Simulation summary

At the r2SCAN level, Si5GeN8 in Cc, no. 9 (-1.6% uniaxial strain along [100]) shows an atomic volume of 10.6 A^3/atom.